Calculated properties

Formula	Symmetry	System	Theory	Result
Li5NCl2	No. 166	+1.5% uniaxial deformation along [1-100], cell otherwise fixed	r2SCAN	lowest optical phonon frequency at Γ (imaginary shown as negative) 101.3 cm⁻¹; ⟨ε∞⟩ 3.374; polarization-averaged long-wavelength refractive index 1.837
TiAl3-type TaGa3	-	+2% (001) biaxial strain	PBEsol	lowest optical phonon frequency at Γ (imaginary shown as negative) 90.36 cm⁻¹